First-principles data

an adatom of Nb on free-standing monolayer 2H-MoS2; r2SCAN+rVV10 with spin–orbit coupling (remark: the same atoms are lower as another defect; such values missed their lab check); (+1/0) defect level above the top of the valence band 0.79 eV; (+1/0) defect level below the bottom of the conduction band 0.94 eV; absolute (+1/0) transition level (vacuum level = 0) -5.33 eV; (0/−1) defect level above the top of the valence band 2.10 eV; (0/−1) defect level below the bottom of the conduction band -0.37 eV; absolute (0/-1) transition level (vacuum level = 0) -4.03 eV
diamond cubic Si (space group Fd-3m, no. 227), Sb<sub>Si</sub>–C<sub>Si</sub> complex, net spin 0 μB at charge +1 and 1 μB at charge 0; DD-r2SCAN (remark: the pair isn't bound at some charges); (+1/0) defect level above the top of the valence band 0.90 eV; (+1/0) defect level below the bottom of the conduction band 0.25 eV
wurtzite GaN (space group P63mc), vacancy of Ga next to interstitial F, net spin 2 μB at charge 0 and 1 μB at charge -1; r2SCAN (remark: the same atoms are lower as another defect; the spin is unsure; this method missed its lab check); (0/−1) defect level above the top of the valence band 1.12 eV; (0/−1) defect level below the bottom of the conduction band 1.24 eV
interstitial Ir in amorphous HfAl<sub>2</sub>O<sub>5</sub>, mean over cells' lowest sites; DD-PBE0 on r2SCAN geometries (remark: not checked against measurements; a learned potential made the glass); (+3/+2) defect level above the top of the valence band 2.40 eV; (+2/+1) defect level above the top of the valence band 3.16 eV; (+1/−1) defect level above the top of the valence band 4.72 eV
3C-SiC (space group F-43m), Au on Si's site, net spin 2 μB at charge -1 and 1 μB at charge -2; HSE06 (remark: the spin is unsure); (−1/−2) defect level above the top of the valence band 2.15 eV; (−1/−2) defect level below the bottom of the conduction band 0.07 eV
hexagonal La2O3 (space group P-3m1), Cu on La's site, net spin 2 μB at charge +2 and 1 μB at charge +1; HISS (remark: it has rearranged away from the named sites; the same atoms are lower as another defect; the host itself traps this carrier about as well; this method missed its lab check); (+2/+1) defect level above the top of the valence band 1.09 eV; (+2/+1) defect level below the bottom of the conduction band 4.81 eV
tetragonal SrTiO3 (space group I4/mcm), Cu on Ti's site, net spin 1 μB at charge 0 and 2 μB at charge -1, in a metastable form at charge 0; DD-r2SCAN (remark: may be a broken-symmetry spin state; depends on the cell's size; the host itself traps this carrier about as well; may include a distortion of the host itself); (0/−1) defect level above the top of the valence band 0.41 eV; (0/−1) defect level below the bottom of the conduction band 3.34 eV
ordered Hf<sub>0.5</sub>Zr<sub>0.5</sub>O<sub>2</sub> (space group Pc, no. 7), Ti<sub>Hf</sub>–Sr<sub>Hf</sub> complex, an ordered alloy, in its lowest form at each charge; HSE06 (remark: the pair may not be bound; not checked against measurements); (−2/−3) defect level above the top of the valence band 4.24 eV; pressure coefficient of ε(-2/-3) − E<sub>V</sub> 22 meV/GPa; pressure dependence of the (-2/-3) level depth below E<sub>C</sub>, d(E<sub>C</sub> − E<sub>T</sub>)/dP -11 meV/GPa
quartz (SiO<sub>2</sub>) (space group P3<sub>2</sub>21, no. 154), Na<sub>i</sub>–C<sub>Si</sub> complex, in its lowest form at each charge; r2SCAN (remark: not checked against measurements); (+1/0) defect level above the top of the valence band 4.70 eV; pressure coefficient of ε(+1/0) − E<sub>V</sub> 168 meV/GPa; pressure dependence of the (+1/0) level depth below E<sub>C</sub>, d(E<sub>C</sub> − E<sub>T</sub>)/dP -75 meV/GPa
rutile SnO2 (space group P42/mnm), Mo on Sn's site, net spin 1 μB at charge +1 and 2 μB at charge 0; DD-r2SCAN; (+1/0) defect level above the top of the valence band 3.01 eV; (+1/0) defect level below the bottom of the conduction band 0.98 eV
bixbyite In2O3 (space group Ia-3), N on O's site, net spin 2 μB at charge +3 and 1 μB at charge +2; r2SCAN (remark: this method missed its lab check); (+3/+2) defect level above the top of the valence band 0.48 eV; (+3/+2) defect level below the bottom of the conduction band 1.19 eV
beta-Ga2O3 (space group C2/m), S on O's site next to S on O's site, in its lowest form at each charge; HSE06 (remark: the pair may not be bound; its two charges lie on unlike sites or axes; not checked against measurements); (+2/0) defect level above the top of the valence band 2.12 eV; pressure coefficient of ε(+2/0) − E<sub>V</sub> 8 meV/GPa; pressure dependence of the (+2/0) level depth below E<sub>C</sub>, d(E<sub>C</sub> − E<sub>T</sub>)/dP 38 meV/GPa